Computed values

Crystal & Theory & Conduction band offset ΔE$_{c}$ (positive if lower in CdS$_{0.6875}$Te$_{0.3125}$) [eV] & Valence band offset ΔE$_{v}$ (positive if lower in CdS$_{0.1875}$Se$_{0.5}$Te$_{0.3125}$) [eV] & Calculated bandgap of CdS$_{0.6875}$Te$_{0.3125}$ [eV] & Calculated bandgap of CdS$_{0.1875}$Se$_{0.5}$Te$_{0.3125}$ [eV] \\
\hline
CdS$_{0.6875}$Te$_{0.3125}$/CdS$_{0.1875}$Se$_{0.5}$Te$_{0.3125}$ heterojunction, pseudomorphic on CdS$_{0.625}$Te$_{0.375}$(001) & HSE06 + spin-orbit coupling & -0.030 & -0.066 & 1.297 & 1.202 \\